orthorhombic Sc2ZrPt3 (Immm, orthorhombic) / SOGGA11 / calculated band gap 0.00 eV
monoclinic Sn2Ge2STeSe2 (Pm, monoclinic) / LDA / harmonic mean of the directional hole effective masses 0.362 m0 / VRH shear modulus G 20.10 GPa / isotropic Young's modulus in the Voigt–Reuss–Hill (VRH) scheme 50.94 GPa / maximum phonon frequency at Γ (simulation cell) 243.5 cm-1 / Poisson's ratio (Voigt–Reuss–Hill average) 0.267
orthorhombic MgCd2Te3 (Cmc21, orthorhombic), -2.25% uniaxial strain parallel to [001] / PBEsol (remark: doubtful) / ε_s 9.8
tetragonal ZnO (I4cm, tetragonal), (110) biaxial strain, ε = -3% / HSE06 / calculated smallest valence-to-conduction band gap at the same k-point 2.723 eV; vs experiment: unstrained ZnO (P63mc): band gap 3.34 eV